A (110) film of KF (about 11 Å thick) was studied in DFT-HSE06, where its conduction band minimum below the vacuum level equals 0.89 eV.